According to one-shot HSE06 on r2SCAN+rVV10 orbitals and geometries, an isolated slab with 6 metal-atom layers built from bulk P21/c HfO2 in the (-111) orientation (no surface passivation, Gd incorporated on Hf sites of the second cation layer from the top, 2 per 44 Å² cell along with 1 oxygen vacancy) (remark: not checked against measurements; includes a move of the O vacancy to the surface) has a dopant solution energy (bixbyite Gd2O3 consumed, monoclinic HfO2 formed) of 0.317 eV per Gd.